Calculated properties

BeSrBaAs₂ in Cm, monoclinic by PBEsol => density of states within about 0.4 eV of the Fermi level 0.137 states/eV per atom, highest zone-centre vibration of the computed cell 517.2 cm⁻¹, energy of mixing from Sr2BeAs2 and Ba2BeAs2 in the Cmc21 structure 9.028 meV/atom
Pb₂Ir in Fm-3m, cubic by LDA => density of states within about 0.4 eV of the Fermi level 0.461 states/eV per atom, highest zone-centre vibration of the computed cell 141.2 cm⁻¹
MoW₃Si₈ in P4/mmm, tetragonal by HLE17 => density of states within about 0.4 eV of the Fermi level 0.106 states/eV per atom
PtBaSbGe₂ in Fmm2, orthorhombic by r2SCAN => density of states within about 0.4 eV of the Fermi level 0.262 states/eV per atom, highest zone-centre vibration of the computed cell 223.8 cm⁻¹
V₅Zr in P2/m, monoclinic by LDA => density of states within about 0.4 eV of the Fermi level 1.666 states/eV per atom
In₂Rh in I4/mcm, tetragonal by PBEsol => density of states within about 0.4 eV of the Fermi level 0.494 states/eV per atom, shear modulus (Hill average) 40.54 GPa, Young's modulus (Hill average) 106.5 GPa, elastic constant C11 136.4 GPa, elastic constant C12 98.35 GPa, elastic constant C13 57.79 GPa
PdNb2S4Se2 in C2/m by r2SCAN => density of states within about 0.4 eV of the Fermi level 0.158 states/eV per atom
ReTiV₂S₈ in Pmm2, orthorhombic by r²SCAN+D3(BJ) => density of states within about 0.4 eV of the Fermi level 0.198 states/eV per atom, spin polarisation near the Fermi level 50.78 %, largest spin moment on one atom 0.900 μB
Ta in Im-3m by LDA+SOC => density of states within about 0.4 eV of the Fermi level 1.406 states/eV per atom
Au₂RhRu in F222, orthorhombic by OFR2 => density of states within about 0.4 eV of the Fermi level 1.319 states/eV per atom, energy of mixing from RhAu and RuAu in the I41/amd structure 27.03 meV/atom
In₃CuY in Fmm2, orthorhombic by PBEsol => density of states within about 0.4 eV of the Fermi level 0.276 states/eV per atom, highest zone-centre vibration of the computed cell 252.1 cm⁻¹
IrLa in C2/m, monoclinic by r2SCAN => density of states within about 0.4 eV of the Fermi level 0.867 states/eV per atom